Simulation summary

Ag2 F7 Pb2 Rb1 [Immm]; r2SCAN shifted to the HSE06 gap; onset of direct absorption at 1 per μm 4.29 eV; calculated onset above band gap 1.52 eV; onset of direct absorption at 10 per μm 4.86 eV; direct absorption at 589 nm 0.00 per μm; efficiency of an ideal solar cell 0.5 μm thick by direct absorption 0.0 %
Ba1 Cl8 Mn1 Pb2 [P2/m]; r2SCAN+U+rVV10; sizes of spin moments (with spin-orbit coupling, Mn) 4.50 μB
Au2 Rb2 Se1 Te1 [Amm2]; r2SCAN+rVV10 shifted to the HSE06 gap; refractive index at 589 nm (along a) 2.62; refractive index at 589 nm (along b) 2.10; refractive index at 589 nm (along c) 2.51
As1 Bi2 Te3 Y6 [C2/m]; r2SCAN+rVV10; plasma frequency 2.67 eV; rms Fermi velocity 4.79 ×10⁵ m/s; resistivity times mean free path 35.5 ×10⁻¹⁶ Ω m²; lowest plasma frequency 2.33 eV; highest plasma frequency 3.08 eV; resistivity times mean free path along best axis 26.6 ×10⁻¹⁶ Ω m²
RbAg2CuBr4 [Pmn21]; r2SCAN+rVV10; mean Bader charge (Rb) 0.84 e; mean Bader charge (Ag) 0.47 e; mean Bader charge (Cu) 0.53 e; mean Bader charge (Br) -0.58 e
SrZn2AsN [Cmcm]; r2SCAN meta-GGA; mean Bader charge (Sr) 1.48 e; mean Bader charge (Zn) 0.69 e; mean Bader charge (As) -1.16 e; mean Bader charge (N) -1.71 e
F2 Pd1 [P3121]; r2SCAN + spin-orbit coupling; valence spin splitting 6 meV; valence spin splitting coefficient α 0.07 eV Å; conduction spin splitting 4 meV
Co1 Zn4 [I4/m]; r2SCAN meta-GGA; width of hyperbolic range 0.00 eV; mean interband ε2 from 800 to 2500 nm 31